Simulation summary

- Al- and Nb-codoped o-HfO$_{2}$ (Pca2₁), Al at 6.25% and Nb at 6.25% of the cation sublattice, (001) film at -2% biaxial strain, one quasi-random Hf28Al2Nb2O64 cell, uniform polarization reversal with the polar and spacer layers swapping roles: DFT-PBEsol (remark: the same calculation in r2SCAN+rVV10 missed its lab check; real films switch at far lower fields) intrinsic E$_{c}$ from the steepest slope of the path (forward) 16.6 MV/cm, E$_{c}$,int from the path's maximum slope, backward direction 15.5 MV/cm
- fourth intermediate in the aqueous oxidation of the Ge-Si bond of GeH(OH)2-SiH3 (a cluster model of SiGe) by H2O2 with HF, 3 further explicit waters, etchant at 1 mol/L, its parts already together, multistep oxidation; at this point: with the bond broken and nothing in its place: B3LYP-D4/C-PCM Ge(central)–Si(leaving) bond length 5.396 Å
- reaction AlF* + H* → Al* + HF* on Al-terminated D023-ZrAl3(110): rev-vdW-DF2 (remark: a lower path, on which other bonds change too, may exist) stretched Al-F bond length in the TS geometry (bond breaking) 1.97 Å, TS F···H distance (bond formation) 1.19 Å, magnitude of the TS imaginary frequency with the slab atoms held fixed 993 1/cm, net Bader charge of the adsorbate at the transition state -0.30 e, ZPVE correction to the forward barrier height -0.09 eV
- amorphous phase of MgAl$_{2}$O$_{4}$, one Kr atom, at one cell's bottleneck, in a ring of 5 Al and 5 O atoms, centred 1.59 Å from the nearest atom of the undisturbed glass, closest contact Kr to O 2.54 Å: PBE0-D3(BJ) on r2SCAN+rVV10 geometries (remark: not checked against measurements; a learned potential made the glass; bonds of the glass change; a lower path may be missing; the top is approximate, as no saddle converged) E$_{TS}$ − E$_{gas}$ for permeation (TS: highest point of the easiest path through the glass, gas: free-gas reference state) 4.99 eV, E$_{a}$ for diffusion (highest transition state on the easiest route through the glass vs. the most stable site) 3.88 eV
- polar orthorhombic (Pca21) Hf0.5Zr0.5O2 with Mg on 6.25% of the cation sites and compensating vacancies on 3.12% of the O sites, (001) film at 0% biaxial strain, one quasi-random Hf15Zr15Mg2O62 cell, lowest unconstrained path found for polarization reversal in 32 formula units: HSE06 on r2SCAN+rVV10 geometries (remark: not checked against measurements) switching barrier E$_{b}$ 29.3 meV per formula unit
- indium gallium oxide (amorphous, 1 In per 1 Ga), In atom (bonded to 5 O; 3.35 Å from the defect) at an O vacancy (charge +2; the missing O was bonded to 1 In and 2 Ga; nearest metals In at 2.4 Å, Ga at 2.9 Å, In at 3.3 Å, Ga at 3.4 Å and Ga at 3.5 Å): LAK on r2SCAN geometries (remark: such values missed their lab check, which had only other elements; a learned potential made the glass; includes a lasting rearrangement of the glass) ¹¹⁵In quadrupolar coupling constant C_Q 201 MHz
- Ga vacancy near the interface between SiO$_{2}$ and GaN(1$\bar{1}$00), 3.4 Å into the GaN from interface 2, at a site bonded to 4 N: HISS (remark: one site in one model; the defect moves or rebonds away from this site; the same calculation in HSE06 missed its lab check) trap energy E$_{T}$ − E$_{V}$ for the +3/+2 transition, with respect to the GaN valence band 1.38 eV, trap energy E$_{T}$ − E$_{V}$ for the +2/0 transition, with respect to the GaN valence band 0.99 eV
- gallium zinc oxide (amorphous, 1 Ga per 1 Zn), Zn atom (with a share of the trapped electrons; neighbours O at 1.96, 2.01 and 2.13 Å; nearest metal Zn at 2.41 Å; 2.05 Å from the defect) at an O vacancy with one H 2.2 Å away (charge -1; as H on metal; the missing O was bonded to 1 Ga and 3 Zn; the metals nearest to the vacant site are Zn at 1.5 Å, Zn at 1.9 Å, Zn at 2.1 Å, Ga at 2.3 Å and Ga at 3.4 Å): DFT-r2SCAN (remark: such values missed their lab check; a learned potential made the glass; the structure isn't a minimum in HSE06; metals trap two of the electrons) ⁶⁷Zn quadrupole coupling constant (C_Q) -18.2 MHz, EFG asymmetry parameter η 0.70
- α-Al2O3 (R-3c), Ge on Al's site, net spin 0 μB at charge -1 and 1 μB at charge -2: HISS (remark: one charge is never the lowest (negative U); from an extrapolated curve; such values missed their lab check) reorganization energy in charge state -2, from the optimized geometry of charge state -1 2.10 eV, Huang–Rhys factor in charge state -2, starting from the geometry of charge state -1 69
- hydroxylated monoclinic ZrO2(001), with 7.5 bridging OH per nm², band of the O-H stretch of OH bonded to two Zr (4 modes per cell) at the reacting site before the step O-H* + HfCl4 → O-HfCl3* + HCl, 1.1 nm² cell: rev-vdW-DF2 (remark: not checked against measurements) out-of-plane IR intensity per cell 39 km/mol
- Al$_{7}$GaN$_{8}$ (Cm), barium incorporated on the aluminum sublattice (BaAl), an ordered alloy, on the 2a site with 4 N neighbours at a mean 1.90 Å: r2SCAN with HSE06 band edges + a polaron self-interaction correction (remark: this method missed its lab check on levels) zero-phonon line (ZPL) for electron capture at q = 0 3.34 eV, E$_{rel}$ (e⁻ capture at q = 0) 0.72 eV, average phonon energy for electron capture in charge state 0 67 meV, lower bound on the Huang–Rhys factor S for electron capture in charge state 0 10.8, classical electron capture barrier for charge state 0 2.37 eV, PL band width W(300 K) for electron capture by the 0 state 0.56 eV
- monoclinic HfO$_{2}$ (P2$_{1}$/c), silicon–yttrium defect pair (SiHf–YHf), charge 0, spin 1/2, about C1 symmetry, nucleus: Hf with 7 O at 2.05 to 2.23 Å, 2.16 Å from the atom with the most spin: PBEsol on HSE06 geometries (remark: a lower, rearranged state exists; the isotropic part lacks core polarization) isotropic component of the ¹⁷⁷Hf hyperfine tensor -8.37 MHz, ¹⁷⁷Hf anisotropic hyperfine parameter b (A∥ = a + 2b) -0.38 MHz